Simulation summary

When InTiC (space group P4/mmm, No. 123) is calculated with r2SCAN, the density is 6.43 g/cm³, the energy above competing phases is 560 meV/atom, the cohesive energy is 4.99 eV/atom and the states at Fermi level is 0.48 per eV per atom.
We ran r²SCAN+U on FeCuLu2O5 (space group P-6m2, No. 187) and found that its energy of formation is -2.7 eV/atom.
We ran r2SCAN on La3BaAs3S (space group Pmmn, No. 59) and found that its volume is 31 Å³/atom.
When NaLiLu2(NO3)8 (space group P1) is calculated with HSE06, the computed band gap is 5.2 eV.
When GaCdSc2 (space group Fm-3m, No. 225) is calculated with r2SCAN, the volume is 20 Å³/atom.
When Mn5Sc2 (space group Cm, No. 8) is calculated with r2SCAN, the energy of formation is 0.0 eV/atom.
When Mn2CrTi2C2 (space group I4/mmm, No. 139) is calculated with PBEsol, the density is 6.22 g/cm³, the energy above competing phases is 70 meV/atom and the states at Fermi level is 0.43 per eV per atom.
We ran r2SCAN on the (111) Ni4LaCa7Li4N8 surface (space group P-4, No. 81) and found that its surface energy is 1.0 J/m2.
When CaSr4Si2 (space group C2/c, No. 15) is calculated with r2SCAN, the volume is 36 Å³/atom.
We ran r2SCAN on Cu3V5Nb2 (space group P3m1, No. 156) and found that its net moment is 0.0 μB/atom.
When Li6Fe5CoAs6 (space group C222) (double counting: fixed, bands: r2scan, kelvin: 600) is calculated with r²SCAN+DMFT at 600 K with a fixed double counting, paramagnetic, the paramagnet's gap by DMFT is 0.0 eV, the paramagnet's largest lasting local moment along one axis by DMFT is 1.00 μB and the largest instantaneous local moment along one axis by DMFT is 2.09 μB.
When PdB3 (space group P63/mmc) is calculated with r2SCAN, the net moment is 0.0 μB/atom.